Relaxed structures from a DFT study of Cu substituting for Si at the coincidence interface of tetragonal MoSi2(110) with O-terminated α-quartz SiO2(0001)

They can include metastable forms and reference structures, such as a clean host or a free molecule. Learned potentials proposed many of the starting structures, and made any amorphous part.

A slab (CuMo47O84Si128, net moment 1.7 μB), relaxed in r2SCAN with the first 48 atoms held:
260
Lattice="13.5521 0 0 6.7438 11.755 0 0 0 35.76" pbc="T T F"
Si 11.735 5.017 15.068
Si 16.52 6.663 15.313
Si 7.005 3.799 15.428
Si 12.997 10.16 15.391
Si 10.858 0.272 15.528
Si 2.146 1.629 15.549
O 11.549 3.495 15.582
Si 7.978 8.313 15.636
O 16.354 5.294 16.173
O 13.618 8.91 16.209
O 2.365 0.235 16.319
O 11.591 6.006 16.345
O 16.378 7.924 16.29
O 7.434 2.557 16.372
O 6.739 5.064 16.422
O 17.234 10.795 16.534
O 12.468 11.173 16.567
O 11.331 1.356 16.683
O 1.94 2.75 16.739
O 8.478 7.139 16.692
O 7.2 9.367 16.652
Si 11.523 3.014 17.177
Si 16.282 5.297 17.862
Si 13.972 9.064 17.891
Si 16.12 10.508 17.946
Si 11.7 5.409 17.984
Si 7.162 2.565 18.054
Si 7.144 5.148 18.103
Si 9.457 6.569 18.131
Si 7.121 10.484 18.069
Si 11.685 10.558 18.084
Mo 9.457 11.721 18.245
Si 2.705 2.8 18.276
Mo 13.926 4.008 18.313
Mo 7.139 7.89 18.349
Mo 16.287 7.909 18.286
Mo 18.447 11.67 18.331
Mo 7.171 0.005 18.384
Mo 4.936 3.928 18.43
Mo 9.439 3.941 18.351
Si 13.987 6.564 18.393
Mo 11.673 7.933 18.424
Si 9.317 1.348 18.528
Si 4.974 1.372 18.454
Si 4.962 6.47 18.463
Si 9.544 9.224 18.472
Si 18.451 9.164 18.571
Si 13.327 1.708 18.715
O 4.009 2.952 6.505
O 4.976 1.695 6.684
O 5.43 7.743 6.85
O 13.77 0.632 6.861
O 8.919 5.312 6.885
O 11.009 8.505 6.967
O 15.117 11.38 7.111
O 15.075 5.347 7.19
O 7.618 11.172 7.704
Si 4.428 2.483 7.995
O 8.365 6.205 8.111
O 17.593 9.546 8.066
O 11.445 7.615 8.239
O 15.632 4.366 8.34
Si 5.091 8.266 8.332
Si 9.084 4.778 8.402
O 16.233 9.178 8.429
Si 13.54 0.55 8.459
Si 10.575 8.977 8.453
Si 15.374 10.638 8.485
Si 14.6 5.572 8.724
O 5.464 3.343 8.87
O 3.414 1.702 8.964
O 8.158 3.587 8.964
O 9.07 8.896 8.958
O 12.115 0.215 9.079
O 10.513 4.704 9.112
O 6.392 8.839 9.11
O 13.118 5.21 9.178
O 11.341 10.197 9.184
O 4.344 7.209 9.31
O 14.038 10.128 9.262
O 14.305 1.577 9.435
O 16.223 11.61 9.486
O 15.194 6.77 9.617
Si 6.765 3.546 9.796
Si 7.78 8.753 9.908
Si 11.767 5.09 10.046
Si 2.237 1.77 10.059
Si 12.685 10.22 10.106
Si 10.921 0.046 10.152
Si 16.656 7.013 10.31
O 6.628 4.956 10.573
O 7.83 7.358 10.726
O 6.847 2.323 10.843
O 2.296 3.206 10.78
O 11.475 6.48 10.829
O 10.851 1.415 11.004
O 7.867 9.993 10.954
O 12.665 11.579 10.991
O 2.45 0.573 11.135
O 11.971 3.874 11.102
O 3.407 5.644 11.133
O 12.579 8.934 11.083
O 17.998 10.537 11.127
O 16.55 8.271 11.333
Si 7.286 6.072 11.528
Si 6.497 1.087 11.808
Si 2.719 4.362 11.815
Si 12.039 7.619 11.83
Si 11.323 2.638 11.919
Si 8.499 11.104 11.93
Si 17.296 9.47 12.122
O 8.594 5.431 12.246
O 14.879 4.824 12.501
O 7.881 0.682 12.562
O 6.132 6.503 12.574
O 13.292 7.012 12.643
O 10.002 3.187 12.688
O 3.799 3.756 12.844
O 10.804 8.071 12.795
O 7.251 11.662 12.803
O 5.362 1.561 12.874
O 12.452 2.075 12.943
O 9.65 10.471 12.884
O 16.195 10.28 13.004
O 18.442 8.819 13.08
Si 9.336 4.508 13.334
Si 14.186 5.938 13.437
Si 15.328 11.479 13.645
Si 13.248 0.926 13.744
Si 4.568 2.67 13.743
Si 5.538 7.473 13.714
Si 10.365 9.306 13.743
O 10.548 5.352 14.018
O 15.357 6.734 14.197
O 8.23 4.088 14.431
O 13.205 5.15 14.446
O 11.713 9.811 14.478
O 14.145 10.862 14.539
O 12.171 0.049 14.614
O 9.581 0.607 14.607
O 4.424 6.691 14.581
O 6.829 7.838 14.638
O 14.324 1.654 14.71
O 3.457 1.943 14.67
O 5.636 3.469 14.654
O 9.279 8.839 14.869
Mo 1.568 1.971 20.505
Si 8.337 3.292 20.514
Si 12.811 3.397 20.527
Si 6.069 4.569 20.541
Si 10.567 4.592 20.462
Si 15.077 4.618 20.499
Si 10.582 7.221 20.545
Si 15.121 7.236 20.525
Si 8.28 8.501 20.548
Si 12.826 8.547 20.521
Si 8.32 11.127 20.511
Si 12.834 11.111 20.513
Si 17.316 11.125 20.494
Si 8.296 0.643 20.614
Si 3.798 0.654 20.559
Mo 6.054 1.976 20.632
Mo 10.599 1.962 20.599
Si 3.817 3.316 20.575
Mo 3.804 5.92 20.623
Mo 8.318 5.918 20.559
Mo 12.836 5.934 20.572
Si 6.078 7.206 20.588
Si 17.304 8.511 20.627
Mo 6.065 9.818 20.629
Mo 10.552 9.836 20.64
Mo 15.092 9.821 20.621
Si 12.835 0.564 20.672
Mo 2.676 0.044 22.849
Mo 11.726 0.028 22.849
Si 4.948 1.33 22.827
Si 9.477 1.345 22.794
Si 13.99 1.349 22.805
Si 2.666 2.638 22.796
Si 7.194 2.636 22.847
Si 11.702 2.643 22.835
Mo 4.934 3.942 22.841
Mo 9.452 3.939 22.822
Mo 13.965 3.939 22.799
Si 7.202 5.255 22.811
Si 11.703 5.262 22.794
Si 16.223 5.257 22.827
Si 4.919 6.549 22.825
Si 9.422 6.546 22.79
Si 13.946 6.564 22.776
Mo 11.695 7.868 22.831
Si 9.443 9.177 22.821
Si 13.965 9.18 22.794
Si 18.489 9.171 22.84
Si 11.695 10.482 22.846
Si 16.203 10.467 22.803
Mo 7.208 0.03 22.864
Mo 7.18 7.867 22.86
Mo 16.219 7.864 22.854
Si 7.183 10.463 22.859
Si 8.334 0.685 25.114
Si 12.844 0.69 25.086
Mo 1.551 1.987 25.053
Mo 6.054 1.973 25.11
Mo 10.602 2.004 25.12
Si 3.83 3.297 25.09
Si 8.311 3.297 25.113
Si 12.815 3.298 25.118
Si 6.039 4.586 25.108
Si 10.546 4.596 25.068
Si 15.085 4.618 25.07
Mo 3.789 5.898 25.071
Mo 8.311 5.895 25.085
Mo 12.841 5.907 25.062
Si 6.051 7.198 25.133
Si 10.578 7.222 25.073
Si 15.105 7.236 25.057
Si 8.313 8.488 25.111
Si 12.812 8.518 25.069
Si 17.37 8.519 25.117
Mo 6.034 9.822 25.126
Mo 10.561 9.83 25.09
Mo 15.094 9.825 25.084
Si 8.312 11.127 25.123
Si 12.839 11.134 25.128
Si 17.359 11.136 25.07
Si 3.802 0.667 25.153
Si 2.562 2.708 27.191
Si 11.624 5.295 27.25
Mo 11.721 7.85 27.241
Mo 11.772 0.075 27.307
Si 13.958 1.494 27.266
Mo 4.872 3.916 27.306
Mo 9.46 3.976 27.282
Mo 13.91 4.03 27.281
Si 13.948 6.621 27.282
Mo 7.155 7.791 27.296
Mo 16.241 7.969 27.278
Si 13.926 9.198 27.301
Si 7.247 10.281 27.343
Si 16.282 10.629 27.265
Mo 14.027 11.744 27.286
Mo 2.64 0.013 27.364
Si 5.108 1.213 27.446
Si 7.168 2.607 27.382
Si 7.094 5.174 27.361
Si 16.257 5.401 27.375
Si 4.904 6.52 27.429
Si 9.471 6.619 27.35
Si 9.513 9.158 27.376
Si 11.669 10.433 27.376
Si 9.48 1.402 27.454
Mo 18.447 9.169 27.623
Mo 11.69 2.672 27.657
Si 0.255 0.063 29.13
Si 3.641 1.894 29.093
Cu 2.484 3.913 29.114
Si 13.028 5.431 29.226
Si 8.299 5.897 29.209
Si 15.396 9.565 29.183

A slab (Mo47O84Si129, net moment 1.5 μB), relaxed in r2SCAN with the first 48 atoms held:
260
Lattice="13.5521 0 0 6.7438 11.755 0 0 0 35.76" pbc="T T F"
Si 11.735 5.017 15.068
Si 16.52 6.663 15.313
Si 7.005 3.799 15.428
Si 12.997 10.16 15.391
Si 10.858 0.272 15.528
Si 2.146 1.629 15.549
O 11.549 3.495 15.582
Si 7.978 8.313 15.636
O 16.354 5.294 16.173
O 13.618 8.91 16.209
O 2.365 0.235 16.319
O 11.591 6.006 16.345
O 16.378 7.924 16.29
O 7.434 2.557 16.372
O 6.739 5.064 16.422
O 17.234 10.795 16.534
O 12.468 11.173 16.567
O 11.331 1.356 16.683
O 1.94 2.75 16.739
O 8.478 7.139 16.692
O 7.2 9.367 16.652
Si 11.523 3.014 17.177
Si 16.282 5.297 17.862
Si 13.972 9.064 17.891
Si 16.12 10.508 17.946
Si 11.7 5.409 17.984
Si 7.162 2.565 18.054
Si 7.144 5.148 18.103
Si 9.457 6.569 18.131
Si 7.121 10.484 18.069
Si 11.685 10.558 18.084
Mo 9.457 11.721 18.245
Si 2.705 2.8 18.276
Mo 13.926 4.008 18.313
Mo 7.139 7.89 18.349
Mo 16.287 7.909 18.286
Mo 18.447 11.67 18.331
Mo 7.171 0.005 18.384
Mo 4.936 3.928 18.43
Mo 9.439 3.941 18.351
Si 13.987 6.564 18.393
Mo 11.673 7.933 18.424
Si 9.317 1.348 18.528
Si 4.974 1.372 18.454
Si 4.962 6.47 18.463
Si 9.544 9.224 18.472
Si 18.451 9.164 18.571
Si 13.327 1.708 18.715
O 4.003 2.946 6.502
O 4.972 1.692 6.683
O 13.768 0.63 6.859
O 8.915 5.31 6.881
O 5.43 7.745 6.851
O 11.009 8.51 6.968
O 15.123 11.382 7.106
O 15.078 5.346 7.192
O 7.615 11.172 7.703
Si 4.428 2.486 7.992
O 8.364 6.207 8.105
O 17.591 9.55 8.068
O 11.446 7.62 8.24
O 15.635 4.367 8.343
Si 5.09 8.27 8.333
Si 9.085 4.781 8.399
O 16.231 9.181 8.431
Si 13.54 0.552 8.457
Si 10.573 8.981 8.454
Si 15.374 10.642 8.483
Si 14.601 5.572 8.725
O 5.468 3.351 8.859
O 3.42 1.707 8.969
O 8.161 3.591 8.967
O 9.069 8.897 8.958
O 12.116 0.22 9.081
O 10.515 4.709 9.105
O 6.391 8.843 9.112
O 13.12 5.21 9.179
O 11.338 10.201 9.186
O 4.343 7.212 9.311
O 14.034 10.139 9.256
O 14.308 1.58 9.43
O 16.223 11.614 9.483
O 15.194 6.772 9.617
Si 6.764 3.544 9.793
Si 7.779 8.751 9.908
Si 11.767 5.088 10.044
Si 2.238 1.77 10.058
Si 12.684 10.219 10.105
Si 10.921 0.046 10.152
Si 16.656 7.013 10.31
O 6.624 4.947 10.582
O 7.827 7.35 10.717
O 6.844 2.31 10.826
O 2.294 3.202 10.787
O 11.476 6.474 10.833
O 10.849 1.41 11.01
O 7.868 9.985 10.961
O 12.662 11.568 11.005
O 2.449 0.568 11.129
O 11.969 3.869 11.096
O 3.407 5.643 11.129
O 12.583 8.924 11.07
O 17.997 10.532 11.121
O 16.548 8.268 11.336
Si 7.283 6.071 11.528
Si 6.493 1.087 11.806
Si 2.715 4.364 11.816
Si 12.037 7.62 11.829
Si 11.321 2.637 11.92
Si 8.496 11.104 11.931
Si 17.294 9.471 12.122
O 8.592 5.434 12.249
O 14.871 4.833 12.491
O 7.876 0.691 12.568
O 6.13 6.508 12.572
O 9.999 3.19 12.686
O 13.284 7.02 12.655
O 10.799 8.08 12.786
O 7.245 11.666 12.796
O 5.354 1.571 12.864
O 12.449 2.08 12.947
O 3.789 3.765 12.854
O 9.646 10.479 12.893
O 16.192 10.285 12.998
O 18.439 8.823 13.083
Si 9.336 4.511 13.335
Si 14.183 5.941 13.438
Si 15.326 11.483 13.645
Si 13.246 0.928 13.744
Si 4.564 2.675 13.743
Si 5.537 7.476 13.714
Si 10.363 9.309 13.743
O 10.549 5.354 14.017
O 15.357 6.733 14.197
O 8.231 4.089 14.433
O 13.206 5.148 14.447
O 11.714 9.811 14.477
O 14.146 10.862 14.539
O 12.171 0.049 14.614
O 9.581 0.608 14.608
O 4.424 6.692 14.581
O 6.829 7.84 14.637
O 14.326 1.653 14.708
O 3.459 1.943 14.672
O 5.638 3.47 14.651
O 9.28 8.837 14.87
Mo 1.566 1.972 20.504
Si 8.339 3.294 20.517
Si 12.812 3.397 20.528
Si 6.071 4.571 20.538
Si 10.569 4.593 20.463
Si 15.077 4.619 20.5
Si 10.582 7.221 20.545
Si 15.121 7.236 20.528
Si 8.28 8.502 20.549
Si 12.828 8.547 20.52
Si 8.318 11.127 20.508
Si 12.835 11.11 20.513
Si 17.315 11.123 20.494
Si 8.298 0.642 20.613
Si 3.798 0.654 20.557
Mo 6.056 1.977 20.627
Mo 10.601 1.961 20.595
Si 3.817 3.318 20.573
Mo 3.804 5.921 20.623
Mo 8.319 5.92 20.556
Mo 12.838 5.933 20.573
Si 6.077 7.206 20.591
Si 17.305 8.51 20.634
Mo 6.064 9.817 20.631
Mo 10.552 9.838 20.638
Mo 15.093 9.82 20.618
Si 12.836 0.563 20.673
Mo 2.672 0.049 22.843
Mo 11.726 0.024 22.848
Si 4.952 1.332 22.815
Si 9.476 1.347 22.796
Si 13.99 1.348 22.805
Si 2.664 2.639 22.79
Si 7.201 2.639 22.841
Si 11.7 2.648 22.828
Mo 4.935 3.944 22.832
Mo 9.453 3.943 22.818
Mo 13.968 3.932 22.799
Si 7.204 5.257 22.807
Si 11.7 5.262 22.805
Si 16.222 5.26 22.829
Si 4.916 6.55 22.835
Si 9.425 6.544 22.791
Si 13.949 6.562 22.791
Mo 11.694 7.87 22.823
Si 9.44 9.177 22.821
Si 13.969 9.177 22.794
Si 11.698 10.483 22.839
Si 16.204 10.465 22.807
Mo 7.21 0.028 22.854
Mo 7.18 7.866 22.86
Mo 16.218 7.863 22.859
Si 18.488 9.17 22.857
Si 7.181 10.46 22.862
Mo 12.838 5.916 25.046
Si 3.814 0.677 25.108
Si 8.338 0.683 25.105
Si 12.827 0.676 25.067
Mo 1.55 1.986 25.072
Mo 6.064 1.978 25.085
Mo 10.584 2.002 25.08
Si 3.839 3.306 25.066
Si 8.317 3.309 25.112
Si 12.811 3.309 25.114
Si 6.042 4.588 25.095
Si 10.57 4.596 25.124
Si 15.082 4.621 25.076
Mo 3.788 5.893 25.076
Mo 8.313 5.896 25.084
Si 6.051 7.197 25.138
Si 10.579 7.22 25.055
Si 15.097 7.226 25.09
Si 8.308 8.492 25.119
Si 12.819 8.516 25.055
Si 17.363 8.511 25.135
Mo 6.038 9.816 25.139
Mo 10.564 9.837 25.075
Mo 15.094 9.821 25.087
Si 8.312 11.119 25.131
Si 12.846 11.135 25.12
Si 17.36 11.135 25.09
Si 13.905 1.391 27.198
Si 2.619 2.763 27.165
Mo 11.709 7.878 27.197
Mo 2.697 0.015 27.34
Mo 11.754 0.06 27.289
Mo 4.875 3.908 27.277
Mo 9.418 4.006 27.325
Mo 13.937 3.971 27.275
Si 7.078 5.187 27.349
Si 9.505 6.641 27.319
Si 13.914 6.567 27.327
Mo 7.155 7.805 27.306
Mo 16.227 7.933 27.297
Si 9.492 9.176 27.338
Si 13.913 9.193 27.299
Si 16.281 10.603 27.272
Mo 14.026 11.751 27.279
Si 5.096 1.226 27.377
Si 9.483 1.386 27.436
Si 7.169 2.608 27.358
Si 11.731 5.335 27.409
Si 4.881 6.506 27.424
Si 11.678 10.436 27.361
Si 16.224 5.335 27.494
Si 7.178 10.341 27.492
Mo 11.63 2.742 27.608
Mo 18.447 9.142 27.625
Si 3.599 1.896 29.073
Si 0.964 0.242 29.213
Si 8.337 5.889 29.169
Si 15.387 9.531 29.184
Si 13.355 2.374 29.411
Si 15.492 3.729 29.371
